α-Al2O3, vacancy on the Al sublattice, total magnetization (μB): 1 for q = -2, 0 for q = -3 by DFT (r2SCAN) (remark: less sure for a partly filled level; this method missed its lab check) => transition level above valence band (-2/-3) 1.28 eV, transition level below conduction band (-2/-3) 5.87 eV